crystal, case, method, remark, result
gas-phase dissociative ionization e⁻ + CoCp(C2H4)2 → CoCp(C2H4) + C2H4⁺ + 2 e⁻, -, r²SCAN-D4//ωB97X-D3(BJ), not checked against measurements; the double hybrid and the other functionals disagree, thermochemical threshold Eth(0 K) 11.23 eV
free-standing θ-Al₂O₃(100) slab (C2/m) with 5 cation layers, "clean slab, indexed to a 11.8 × 2.9 × 5.6 Å bulk cell", r²SCAN+rVV10, not checked against measurements, average bond length d_avg in cation layer 1 counted from the side where the vacuum level is higher 1.830 Å; average bond length d_avg in cation layer 2 counted from the side where the vacuum level is higher 1.847 Å; average bond length d_avg in cation layer 3 counted from the side where the vacuum level is higher 1.852 Å; average bond length d_avg in cation layer 4 counted from the side where the vacuum level is higher 1.848 Å; average bond length d_avg in cation layer 5 counted from the side where the vacuum level is higher 1.839 Å
"gas-phase ion-pair formation e⁻ + RhCp(C4H6) → RhCp⁻ + 1,3-C4H6⁺ + e⁻", ligand: butadiene, r²SCAN-D4//ωB97X-D3(BJ), not checked against measurements, thermochemical threshold Eth(0 K) 11.36 eV
"dissociative electron ionisation of an isolated TeOBr molecule into TeBr⁺, atomic oxygen and 2 outgoing electrons", -, ωB97M-V//ωB97X-D3(BJ), not checked against measurements, thermochemical threshold Eth(0 K) 12.11 eV
low-density amorphous InGaZnO₄ (5.24 g/cm³), "O atom (neighbours Ga at 1.85 Å (which has 4 O), In at 2.07 Å (5 O), Zn at 2.07 Å (5 O)), non-defective cell, melt-quench realization 2, spectrum broadened by 1 eV, photon energies calibrated using the experimental ZnO peak", r²SCAN with half a core hole, not checked against measurements; a learned potential made the glass, cross-section at the top of the only O K-edge NEXAFS peak 1.14 Mb
"La/Mo co-substituted ZrO₂ (monoclinic, P21/c) with cation fractions of 6.25% and 3.12%, respectively", "unstressed, disorder represented by a single Zr₂₉La₂MoO₆₄ quasirandom cell", HSE, -, "tr(ε^S)/3 (static, relative) 21.7; lowest eigenvalue of the clamped static dielectric tensor 17.8; intermediate principal static dielectric constant (strain-clamped) 22.4; highest principal static relative permittivity at constant strain 24.9"
polar orthorhombic (Pca21) Hf0.5Zr0.5O2 with La on 12.5% of the cation sites and Ta on 12.5% of the cation sites, "stress-free, one quasi-random Hf12Zr12La4Ta4O64 cell", GGA-PBEsol, not checked against measurements; the polar phase is strongly distorted, direction-averaged optical permittivity 5.30
"RuAl (110) surface, bare before adsorption, with 4.0 × 10¹⁴ O atoms/cm² adsorbed", "removal of one surface atom as AlO(g), 1.00 nm² surface cell", rev-vdW-DF2//r²SCAN+rVV10, "not checked against measurements; an upper bound; r2SCAN+rVV10's magnetism here may be an artefact; this coverage is unstable against its neighbours, or a lower structure was missed", "lowest-energy removal cost among the sites examined, any ligands taken off the surface 6.79 eV"